| crystal | symmetry | theory | density [g/cm³] | energy above competing phases [meV/atom] | cohesive energy [eV/atom] | experiment |
|---|---|---|---|---|---|---|
| BaFeO3 | C2/m | r²SCAN | 6.18 | 14 | 5.29 | BaFeO3 (perovskite type): density 6.303 g/cm³ (X-ray cell volume) |